DFT results

According to detailed balance with unit sticking on optB88-vdW//rev-vdW-DF2, the NH3 adsorbate on Co(0001) (remark: the same calculation in rev-vdW-DF2 missed its lab check on binding energies) has a log₁₀ of the desorption rate coefficient in s⁻¹ at 200 °C of 6.8, a log₁₀ of the desorption rate coefficient in s⁻¹ at 300 °C of 8.2 and a log₁₀ of the desorption rate coefficient in s⁻¹ at 400 °C of 9.2.
At the detailed balance with unit sticking on r2SCAN+rVV10//rev-vdW-DF2 level, the AlBr adsorbate on Mo(321) (remark: the same calculation in rev-vdW-DF2 missed its lab check on binding energies; some starts fell apart, so it may be short-lived) shows a log₁₀ of the desorption rate coefficient in s⁻¹ at 200 °C of -29.8, a log₁₀ of the desorption rate coefficient in s⁻¹ at 300 °C of -21.8 and a log₁₀ of the desorption rate coefficient in s⁻¹ at 400 °C of -16.2.
At the detailed balance with unit sticking on r2SCAN+rVV10//rev-vdW-DF2 level, adsorbed CH3C(CH3)O on the Si termination of C49-TiSi2(021) (indexed with a < c < b) (remark: the same calculation in rev-vdW-DF2 missed its lab check on binding energies; the surface itself rearranges) shows a log₁₀ of the desorption rate coefficient in s⁻¹ at 200 °C of 2.7, a log₁₀ of the desorption rate coefficient in s⁻¹ at 300 °C of 5.5 and a log₁₀ of the desorption rate coefficient in s⁻¹ at 400 °C of 7.4.
At the detailed balance with unit sticking on RPBE//rev-vdW-DF2 level, CH2CNH on the Si-terminated (111) surface of NiSi2 (remark: the same calculation in rev-vdW-DF2 missed its lab check on binding energies) shows a log₁₀ of the desorption rate coefficient in s⁻¹ at 200 °C of 7.4, a log₁₀ of the desorption rate coefficient in s⁻¹ at 300 °C of 9.3 and a log₁₀ of the desorption rate coefficient in s⁻¹ at 400 °C of 10.7.
According to detailed balance with unit sticking on rev-vdW-DF2, C2H4 adsorbed on Sc/Si-terminated ScSi(010) (axes c < a < b) (remark: this method missed its lab check on binding energies) has a log₁₀ of the desorption rate coefficient in s⁻¹ at 200 °C of 6.4, a log₁₀ of the desorption rate coefficient in s⁻¹ at 300 °C of 8.1 and a log₁₀ of the desorption rate coefficient in s⁻¹ at 400 °C of 9.2.
According to detailed balance with unit sticking on RPBE//rev-vdW-DF2, Co(Me-amd)2 adsorbed on Co/Si-terminated CoSi(100) (Me-amd: N,N'-dimethylacetamidinate) (remark: the same calculation in rev-vdW-DF2 missed its lab check on binding energies) has a log₁₀ of the desorption rate coefficient in s⁻¹ at 200 °C of -1.1, a log₁₀ of the desorption rate coefficient in s⁻¹ at 300 °C of 3.2 and a log₁₀ of the desorption rate coefficient in s⁻¹ at 400 °C of 6.2.
According to detailed balance with unit sticking on optB88-vdW//rev-vdW-DF2, AlCpI2 adsorbed on Al-terminated θ-CuAl2(001) (remark: the same calculation in rev-vdW-DF2 missed its lab check on binding energies; an adsorbate has partly split) has a log₁₀ of the desorption rate coefficient in s⁻¹ at 200 °C of -6.5, a log₁₀ of the desorption rate coefficient in s⁻¹ at 300 °C of -2.4 and a log₁₀ of the desorption rate coefficient in s⁻¹ at 400 °C of 0.4.
According to detailed balance with unit sticking on r2SCAN+rVV10//rev-vdW-DF2, CH3NCCH2 on the Al-terminated (100) surface of RuAl (remark: the same calculation in rev-vdW-DF2 missed its lab check on binding energies) has a log₁₀ of the desorption rate coefficient in s⁻¹ at 200 °C of -6.9, a log₁₀ of the desorption rate coefficient in s⁻¹ at 300 °C of -2.4 and a log₁₀ of the desorption rate coefficient in s⁻¹ at 400 °C of 0.7.
According to detailed balance with unit sticking on optB88-vdW//rev-vdW-DF2, the CH3F adsorbate on Ir(211) (remark: the same calculation in rev-vdW-DF2 missed its lab check on binding energies) has a log₁₀ of the desorption rate coefficient in s⁻¹ at 200 °C of 11.0, a log₁₀ of the desorption rate coefficient in s⁻¹ at 300 °C of 11.5 and a log₁₀ of the desorption rate coefficient in s⁻¹ at 400 °C of 11.8.
At the detailed balance with unit sticking on r2SCAN+rVV10//rev-vdW-DF2 level, C2H6(ads) on CoAl(110) with Al/Co termination (remark: the same calculation in rev-vdW-DF2 missed its lab check on binding energies; the slab's lower magnetic state isn't used) shows a log₁₀ of the desorption rate coefficient in s⁻¹ at 200 °C of 11.6, a log₁₀ of the desorption rate coefficient in s⁻¹ at 300 °C of 11.9 and a log₁₀ of the desorption rate coefficient in s⁻¹ at 400 °C of 12.0.
According to detailed balance with unit sticking on r2SCAN+rVV10//rev-vdW-DF2, atomically adsorbed iodine on the silicon-terminated (210) face of TiSi (indexed with b < c < a) (remark: the same calculation in rev-vdW-DF2 missed its lab check on binding energies) has a log₁₀ of the desorption rate coefficient in s⁻¹ at 200 °C of -14.4, a log₁₀ of the desorption rate coefficient in s⁻¹ at 300 °C of -9.5 and a log₁₀ of the desorption rate coefficient in s⁻¹ at 400 °C of -6.0.
According to detailed balance with unit sticking on optB88-vdW//rev-vdW-DF2, CH3CCH(ads) on RhAl(110) with Al/Rh termination (remark: the same calculation in rev-vdW-DF2 missed its lab check on binding energies) has a log₁₀ of the desorption rate coefficient in s⁻¹ at 200 °C of -5.4, a log₁₀ of the desorption rate coefficient in s⁻¹ at 300 °C of -1.4 and a log₁₀ of the desorption rate coefficient in s⁻¹ at 400 °C of 1.3.